Crystal	Space group	Theory	Formation energy from the elements [eV per atom]	observed
tetragonal BaAg4Al4	I422	r2SCAN	-0.2	-
rhombohedral Ba12CoHf10NbO36	R3m	r2SCAN+rVV10	-3.5	-
rhombohedral Ti2Nb2C3Cl2	R-3m	vdW-DF3-opt2	-1.2	-
orthorhombic K2Li2Ba4Ag4Po3Te9	Pmm2	PBEsol	-0.9	-
tetragonal Zr2Pd3Hg	P4mm	r2SCAN	-0.7	-
Y2NBrF	P-3m1	rev-vdW-DF2	-2.4	-
tetragonal InTaO2F2	P4/mmm	HSE06	-2.6	-
rhombohedral Al3Si5As3	R3m	r2SCAN	-0.3	-
rhombohedral CdGe6Te7	R3m	r2SCAN+rVV10	-0.1	-
tetragonal CuBe18BSe20	P-42m	HSE06	-0.9	-
wurtzite AlP	-	r2SCAN+rVV10	-0.7	AlP (F-43m): formation enthalpy -166.5 kJ/mol (single crystal, 298 K)
triclinic KW2SbO8	P-1	r2SCAN	-2.1	-